{"compound": "K2Zn(H2P2O7)2·2H2O", "space_group": "P-1, no. 2", "system": "electrons in the conduction band", "method": "HSE06+SOC", "Seebeck coefficient at room temperature and a carrier concentration of 1e+18 cm⁻³ [μV K⁻¹]": -407, "Seebeck coefficient at room temperature and a carrier concentration of 1e+19 cm⁻³ [μV K⁻¹]": -216, "Seebeck coefficient at room temperature and a carrier concentration of 1e+20 cm⁻³ [μV K⁻¹]": -70}
{"compound": "K3V5O14", "space_group": "P31m", "system": "holes", "method": "HSE06+SOC", "Seebeck coefficient at room temperature and a carrier concentration of 1e+18 cm⁻³ [μV K⁻¹]": 764, "Seebeck coefficient at room temperature and a carrier concentration of 1e+19 cm⁻³ [μV K⁻¹]": 566, "Seebeck coefficient at room temperature and a carrier concentration of 1e+20 cm⁻³ [μV K⁻¹]": 366, "Seebeck coefficient at room temperature and a carrier concentration of 1e+21 cm⁻³ [μV K⁻¹]": 163}
{"compound": "K2Mg(NH2)4", "space_group": "P21/c", "system": "holes", "method": "HSE06+SOC", "remark": "The holes are so heavy that they may hop rather than move in bands, which the calculation assumes", "Seebeck coefficient at room temperature and a carrier concentration of 1e+18 cm⁻³ [μV K⁻¹]": 770, "Seebeck coefficient at room temperature and a carrier concentration of 1e+19 cm⁻³ [μV K⁻¹]": 571, "Seebeck coefficient at room temperature and a carrier concentration of 1e+20 cm⁻³ [μV K⁻¹]": 373, "Seebeck coefficient at room temperature and a carrier concentration of 1e+21 cm⁻³ [μV K⁻¹]": 173}
{"compound": "Tl2HgGeTe4", "space_group": "I-42m", "system": "holes", "method": "HSE06+SOC", "Seebeck coefficient at room temperature and a carrier concentration of 1e+18 cm⁻³ [μV K⁻¹]": 417, "Seebeck coefficient at room temperature and a carrier concentration of 1e+19 cm⁻³ [μV K⁻¹]": 225, "Seebeck coefficient at room temperature and a carrier concentration of 1e+20 cm⁻³ [μV K⁻¹]": 70, "Seebeck coefficient at room temperature and a carrier concentration of 1e+21 cm⁻³ [μV K⁻¹]": 36}
{"compound": "F4 In1 Sc1", "space_group": "C2/c, no. 15", "system": "electrons in the conduction band", "method": "r2SCAN+SOC", "Seebeck coefficient at room temperature and a carrier concentration of 1e+18 cm⁻³ [μV K⁻¹]": -654, "Seebeck coefficient at room temperature and a carrier concentration of 1e+19 cm⁻³ [μV K⁻¹]": -456, "Seebeck coefficient at room temperature and a carrier concentration of 1e+20 cm⁻³ [μV K⁻¹]": -259, "Seebeck coefficient at room temperature and a carrier concentration of 1e+21 cm⁻³ [μV K⁻¹]": -80}
{"compound": "paraguanajuatite (Bi2Se3)", "system": "p-type conduction", "method": "r2SCAN+SOC", "remark": "The undoped crystal's own electrons and holes change the coefficient by 10 μV/K or more up to 10¹⁸ per cm³ at 300 K, up to 10¹⁹ at 600 K and up to 10²⁰ at 900 K, and the second set's often at heavier doping and lower temperature too. Those values, of which some even have their sign reversed, hang on the gap, and on giving electrons and holes the same relaxation time. r2SCAN usually makes a gap too narrow. HSE06 gives these bands a gap of 0.09 eV", "Seebeck coefficient at room temperature and a carrier concentration of 1e+18 cm⁻³ [μV K⁻¹]": 110, "Seebeck coefficient at room temperature and a carrier concentration of 1e+19 cm⁻³ [μV K⁻¹]": 189, "Seebeck coefficient at room temperature and a carrier concentration of 1e+20 cm⁻³ [μV K⁻¹]": 146, "Seebeck coefficient at room temperature and a carrier concentration of 1e+21 cm⁻³ [μV K⁻¹]": 47}
{"compound": "ordered Mg0.5Zn0.5Te", "space_group": "Cm, no. 8", "system": "p-type conduction", "method": "r2SCAN+SOC", "Seebeck coefficient at room temperature and a carrier concentration of 1e+18 cm⁻³ [μV K⁻¹]": 475, "Seebeck coefficient at room temperature and a carrier concentration of 1e+19 cm⁻³ [μV K⁻¹]": 287, "Seebeck coefficient at room temperature and a carrier concentration of 1e+20 cm⁻³ [μV K⁻¹]": 136, "Seebeck coefficient at room temperature and a carrier concentration of 1e+21 cm⁻³ [μV K⁻¹]": 37}
{"compound": "monoclinic PdSe2", "system": "p-type conduction", "method": "HSE06+SOC", "Seebeck coefficient at room temperature and a carrier concentration of 1e+18 cm⁻³ [μV K⁻¹]": 641, "Seebeck coefficient at room temperature and a carrier concentration of 1e+19 cm⁻³ [μV K⁻¹]": 443, "Seebeck coefficient at room temperature and a carrier concentration of 1e+20 cm⁻³ [μV K⁻¹]": 251, "Seebeck coefficient at room temperature and a carrier concentration of 1e+21 cm⁻³ [μV K⁻¹]": 93}
{"compound": "Mo1 O8 Si1 Y2", "space_group": "I-4, no. 82", "system": "electrons in the conduction band", "method": "r2SCAN+SOC", "Seebeck coefficient at room temperature and a carrier concentration of 1e+18 cm⁻³ [μV K⁻¹]": -686, "Seebeck coefficient at room temperature and a carrier concentration of 1e+19 cm⁻³ [μV K⁻¹]": -488, "Seebeck coefficient at room temperature and a carrier concentration of 1e+20 cm⁻³ [μV K⁻¹]": -290, "Seebeck coefficient at room temperature and a carrier concentration of 1e+21 cm⁻³ [μV K⁻¹]": -100}
{"compound": "Ba1 P8", "space_group": "P-1, no. 2", "system": "p-type conduction", "method": "r2SCAN+SOC", "remark": "The undoped crystal's own electrons and holes change the coefficient by 10 μV/K or more up to 10¹⁸ per cm³ at 900 K, and the second set's often at heavier doping and lower temperature too. Those values hang on the gap, and on giving electrons and holes the same relaxation time. r2SCAN usually makes a gap too narrow. HSE06 gives these bands a gap of 1.44 eV", "Seebeck coefficient at room temperature and a carrier concentration of 1e+18 cm⁻³ [μV K⁻¹]": 558, "Seebeck coefficient at room temperature and a carrier concentration of 1e+19 cm⁻³ [μV K⁻¹]": 361, "Seebeck coefficient at room temperature and a carrier concentration of 1e+20 cm⁻³ [μV K⁻¹]": 176, "Seebeck coefficient at room temperature and a carrier concentration of 1e+21 cm⁻³ [μV K⁻¹]": 32}
{"compound": "bixbyite In2O3", "system": "p-type conduction", "method": "r2SCAN+SOC", "remark": "The holes are so heavy that they may hop rather than move in bands, which the calculation assumes", "Seebeck coefficient at room temperature and a carrier concentration of 1e+18 cm⁻³ [μV K⁻¹]": 807, "Seebeck coefficient at room temperature and a carrier concentration of 1e+19 cm⁻³ [μV K⁻¹]": 609, "Seebeck coefficient at room temperature and a carrier concentration of 1e+20 cm⁻³ [μV K⁻¹]": 410, "Seebeck coefficient at room temperature and a carrier concentration of 1e+21 cm⁻³ [μV K⁻¹]": 213}
{"compound": "La1 O3 Sc1", "space_group": "R-3c, no. 167", "system": "electrons in the conduction band", "method": "r2SCAN+SOC", "Seebeck coefficient at room temperature and a carrier concentration of 1e+18 cm⁻³ [μV K⁻¹]": -685, "Seebeck coefficient at room temperature and a carrier concentration of 1e+19 cm⁻³ [μV K⁻¹]": -488, "Seebeck coefficient at room temperature and a carrier concentration of 1e+20 cm⁻³ [μV K⁻¹]": -305, "Seebeck coefficient at room temperature and a carrier concentration of 1e+21 cm⁻³ [μV K⁻¹]": -147}
{"compound": "Ag1 Ir1 O8 S2", "space_group": "C2/m, no. 12", "system": "p-type conduction", "method": "HSE06+SOC", "Seebeck coefficient at room temperature and a carrier concentration of 1e+18 cm⁻³ [μV K⁻¹]": 734, "Seebeck coefficient at room temperature and a carrier concentration of 1e+19 cm⁻³ [μV K⁻¹]": 536, "Seebeck coefficient at room temperature and a carrier concentration of 1e+20 cm⁻³ [μV K⁻¹]": 338, "Seebeck coefficient at room temperature and a carrier concentration of 1e+21 cm⁻³ [μV K⁻¹]": 142}
{"compound": "Ba3 Nb2 O9 Sr1", "space_group": "P-3m1, no. 164", "system": "p-type conduction", "method": "HSE06+SOC", "Seebeck coefficient at room temperature and a carrier concentration of 1e+18 cm⁻³ [μV K⁻¹]": 754, "Seebeck coefficient at room temperature and a carrier concentration of 1e+19 cm⁻³ [μV K⁻¹]": 557, "Seebeck coefficient at room temperature and a carrier concentration of 1e+20 cm⁻³ [μV K⁻¹]": 364, "Seebeck coefficient at room temperature and a carrier concentration of 1e+21 cm⁻³ [μV K⁻¹]": 186}
{"compound": "Cu1 Ga5 S8", "space_group": "P-42m, no. 111", "system": "p-type conduction", "method": "r2SCAN+SOC", "Seebeck coefficient at room temperature and a carrier concentration of 1e+18 cm⁻³ [μV K⁻¹]": 686, "Seebeck coefficient at room temperature and a carrier concentration of 1e+19 cm⁻³ [μV K⁻¹]": 488, "Seebeck coefficient at room temperature and a carrier concentration of 1e+20 cm⁻³ [μV K⁻¹]": 293, "Seebeck coefficient at room temperature and a carrier concentration of 1e+21 cm⁻³ [μV K⁻¹]": 111}
{"compound": "Hg1 Mg1 P4 Sn2", "space_group": "I-4, no. 82", "system": "electrons in the conduction band", "method": "HSE06+SOC", "Seebeck coefficient at room temperature and a carrier concentration of 1e+18 cm⁻³ [μV K⁻¹]": -211, "Seebeck coefficient at room temperature and a carrier concentration of 1e+19 cm⁻³ [μV K⁻¹]": -71, "Seebeck coefficient at room temperature and a carrier concentration of 1e+20 cm⁻³ [μV K⁻¹]": -39}